Simulation summary

Q: What does r²SCAN give for the N_O defect (site 1 of 2) in SrBiO₃ (strontium bismuth oxide) (R3) (x_N = 4.17%)?
A: The lattice parameter a is 5.998 Å, the lattice constant c is 15.93 Å, the mean separation between the doped site and its nearest neighbour (NN) is 2.150 Å and the ΔV/V (per-atom volumes) is 0.068 %.

Task: estimate the r²SCAN result for the Sn_Rh defect in L12 TaRh₃ (1 of 24 replaced).
Answer: lattice parameter a 3.882 Å, average distance from the dopant site to its 12 nearest neighbors 2.799 Å and ΔV/V (per-atom volumes) 1.431 %

Task: estimate the r²SCAN result for the Cd_Ga defect (site 3 of 4) in Ca-Ni-Ga compound CaNi₄Ga₈ (C2/m) (1 of 16 replaced).
Answer: lattice parameter a 9.940 Å, b-axis length 8.619 Å, lattice constant c 5.135 Å, average distance from the dopant site to its 10 nearest neighbors 2.711 Å and ΔV/V (per-atom volumes) 1.860 %

Q: What does r²SCAN give for the Mo-Ir-Al compound MoIr₅Al₄ (P4/mmm)?
A: The lattice parameter a is 2.916 Å, the lattice constant c is 16.08 Å, the calculated density is 14.15 g/cm^3, the average nearest-neighbor distance is 2.589 Å and the minimum interatomic distance is 2.562 Å.

Q: What does r²SCAN give for N substituting for O (4-fold site) in MgCu2O3 (Pmmn) (1 in 24)?
A: The lattice parameter a is 4.028 Å, the b-axis length is 9.332 Å, the lattice constant c is 3.175 Å, the average distance from the dopant site to its 4 nearest neighbors is 1.976 Å and the ΔV/V (per-atom volumes) is -0.146 %.

Q: What does r²SCAN give for the Ag_Ru defect (next to 7 Al and 1 Mo) in Mo-Ru-Al compound MoRu₆Al₅ (Immm) (1 of 12 replaced)?
A: The lattice parameter a is 4.274 Å, the b-axis length is 6.021 Å, the lattice constant c is 12.76 Å, the average distance from the dopant site to its 8 nearest neighbors is 2.714 Å and the ΔV/V (per-atom volumes) is 1.198 %.

Q: What does r²SCAN give for the Cl_O defect (next to 2 Zr) in Ba₃Zr₂TaO₉ (barium zirconium tantalum oxide) (P3̄m1) (1 of 18 replaced)?
A: The lattice parameter a is 5.937 Å, the lattice constant c is 7.331 Å, the average distance from the dopant site to its 2 nearest neighbors is 2.507 Å and the ΔV/V (per-atom volumes) is 3.413 %.

Q: What does r²SCAN give for the Sb_Si defect in La₂Cr₂CSi₂ (I4/mmm) (x_Sb = 10%)?
A: The lattice parameter a is 4.040 Å, the lattice constant c is 16.30 Å, the average distance from the dopant site to its 4 nearest neighbors is 2.751 Å and the ΔV/V (per-atom volumes) is 0.717 %.

Q: What does r²SCAN give for the Sb_Ge defect in Cs₂GeP₂ (Ibam) (1 of 6 replaced)?
A: The lattice parameter a is 7.553 Å, the b-axis length is 14.39 Å, the lattice constant c is 6.499 Å, the average distance from the dopant site to its 4 nearest neighbors is 2.598 Å and the ΔV/V (per-atom volumes) is 1.852 %.

Task: estimate the r²SCAN result for the Cl_Se defect (site 2 of 2) in Cd₃S₂Se (R3) (1 of 4 replaced).
Answer: lattice parameter a 7.345 Å, lattice constant c 20.78 Å, average distance from the dopant site to its 4 nearest neighbors 2.788 Å and ΔV/V (per-atom volumes) 1.497 %

Task: estimate the r²SCAN result for the Au_Zn defect (next to 4 Sc, 3 Zn and 4 Zr) in Sc-Zr-Zn compound Sc₂Zr₃Zn₂ (R3m) (1 of 8 replaced).
Answer: lattice parameter a 4.829 Å, lattice constant c 21.61 Å, average distance from the dopant site to its 11 nearest neighbors 3.040 Å and ΔV/V (per-atom volumes) 0.374 %

Task: estimate the r²SCAN result for Al substituting for Zn in HfZrZn4 (F-43m) (1 in 16).
Answer: lattice parameter a 7.322 Å, average distance from the dopant site to its 6 nearest neighbors 2.609 Å and ΔV/V (per-atom volumes) 0.370 %

Q: What does r²SCAN+D3(BJ) give for I substituting for Te in ZnSb2Te (R3m) (1 in 7)?
A: The lattice parameter a is 4.231 Å, the lattice constant c is 24.47 Å, the average distance from the dopant site to its 3 nearest neighbors is 2.765 Å and the ΔV/V (per-atom volumes) is 1.843 %.

Task: estimate the r²SCAN result for Au5Ag4Zn (P4/mmm).
Answer: lattice parameter a 2.892 Å, lattice constant c 20.34 Å, calculated density 14.46 g/cm^3, average nearest-neighbor distance 2.842 Å and minimum interatomic distance 2.724 Å

Task: estimate the PBEsol result for the Fe-Pt-Ni compound Fe₃PtNi₈ (P2/m).
Answer: lattice parameter a 5.019 Å, b-axis length 3.526 Å and lattice constant c 7.924 Å

Q: What does r²SCAN give for the Te_Sb defect (next to 3 Al and 1 In) in In₄Al₃P₅Sb₂ (Cm) (1 of 4 replaced)?
A: The lattice parameter a is 17.98 Å, the b-axis length is 4.228 Å, the lattice constant c is 10.22 Å, the average distance from the dopant site to its 4 nearest neighbors is 2.784 Å and the ΔV/V (per-atom volumes) is 0.414 %.

Q: What does HSE06 give for the As_O defect (site 1 of 2) in Rh2O3(II)-type aluminum(III) oxide (1 of 24 replaced)?
A: The lattice parameter a is 7.298 Å, the b-axis length is 4.888 Å, the lattice constant c is 4.961 Å, the average distance from the dopant site to its 4 nearest neighbors is 2.324 Å and the ΔV/V (per-atom volumes) is 6.920 %.

Q: What does r²SCAN give for the Mn_Li defect (3-fold site) in Li₂TiTeO₆ (R3) (1 of 8 replaced)?
A: The lattice parameter a is 5.095 Å, the lattice constant c is 13.48 Å, the average distance from the dopant site to its 3 nearest neighbors is 2.033 Å and the ΔV/V (per-atom volumes) is 2.594 %.

Q: What does r²SCAN give for the Ge_P defect (site 4 of 4) in In₃Ga₃P₄Sb₂ (Pmm2) (1 of 8 replaced)?
A: The lattice parameter a is 4.146 Å, the b-axis length is 4.126 Å, the lattice constant c is 18.17 Å, the average distance from the dopant site to its 4 nearest neighbors is 2.511 Å and the ΔV/V (per-atom volumes) is 0.858 %.

Task: estimate the HSE06 result for Fe substituting for Hf in HfO2 (P42/nmc) (6.25% Fe).
Answer: lattice parameter a 3.578 Å, lattice constant c 5.236 Å, average distance from the dopant site to its 4 nearest neighbors 1.796 Å and ΔV/V (per-atom volumes) 1.072 %

Task: estimate the r²SCAN result for Hf4Ti15MnNb4N24 (I4mm).
Answer: lattice parameter a 6.136 Å and lattice constant c 25.95 Å

Task: estimate the r²SCAN result for the Ge_Sn defect in a sheet of Ac₂SnAt₂ (1 of 7 replaced).
Answer: lattice parameter a 4.844 Å, out-of-plane distance between the outermost atoms 8.007 Å, average distance from the dopant site to its 6 nearest neighbors 3.246 Å and areal strain based on area per atom -0.961 %

Task: estimate the r²SCAN result for an ultrathin sheet of WSe₂ (tungsten(IV) selenide).
Answer: lattice parameter a 3.314 Å and out-of-plane distance between the outermost atoms 3.322 Å

Q: What does PBEsol give for S substituting for F (site 3 of 3) in BaSn2F5I (Pmma) (1 in 20)?
A: The lattice parameter a is 9.593 Å, the b-axis length is 4.289 Å, the lattice constant c is 9.026 Å, the mean separation between the doped site and its nearest neighbour (NN) is 2.486 Å and the ΔV/V (per-atom volumes) is 4.806 %.